First-principles data

Crystal, Symmetry, Method, Remark, net magnetic moment μ [μB/atom]
Ag₈CuV₇F₄₈, C2/m, r2SCAN, the magnetic order is undecided, 0.00
Mo₃Sb₂O₁₄, P-1, r2SCAN, -, 0.00
CoAlB, Cmcm, r2SCAN, -, 0.00
LiLaPd₆B, F-43m, r2SCAN, -, 0.00
ScRu₂Si₂, I4/mmm, r2SCAN, -, 0.00
CsSc₁₀Te₁₂, P2₁/m, r2SCAN, -, 0.00
zircon-type cerium(IV) orthosilicate, -, r2SCAN, -, 0.00
KLa2GaSe5, I4/mcm, HSE06, -, 0.00
La₄YON₄, C2/m, r2SCAN+rVV10, -, 0.00
GeB4O7, Pmn21, HSE06, -, 0.00
Lu₂I₂Cl, C2/m, optB86b-vdW, -, 0.00
La₃As₂S, Immm, r2SCAN, -, 0.00